First-principles data

Zn2SnO4 (P4122) doped with Mo on 6.25% of the Sn sites (7.7×10²⁰ cm⁻³), periodic charge-neutral doping, pristine r2SCAN lattice constants, SOC not included; TASK on r²SCAN geometries (remark: not checked against measurements); mean energy of the majority-spin Mo d level in the conduction band (above the valence band edge): 6.22 eV; bottom of the majority-spin Mo d level in the conduction band (above the valence band edge): 6.05 eV; top of the majority-spin Mo d level in the conduction band (above the valence band edge): 6.53 eV; filling of the majority-spin Mo d level in the conduction band: 0.0 %; share on Mo of the majority-spin Mo d level in the conduction band: 33 %